DFT results

Formula	Method	Remark	Vacancy formation energy Ev^f (Rh) [eV]	Energy of formation of a Rh self-interstitial [eV]
self-diffusion along the Σ9 (221)[1-10] symmetric tilt GB in fcc Rh	RPBE	the same calculation in r2SCAN missed its lab check	1.31	1.84